compound & symmetry & case & functional & remark & surface formation energy [J/m2] \\
\hline
Tl$_3$Cd$_2$I$_7$ (thallium cadmium iodide) & Pbam & (010) surface plane, 22.1 Å slab & DFT-LDA & doubtful: it includes the strain energy of another functional's geometry & 0.2 \\
(110)-oriented intermetallic FeCo$_5$Ga$_4$ surface & P4/mmm & 6.0 Å slab & DFT (PBEsol) & - & 1.9 \\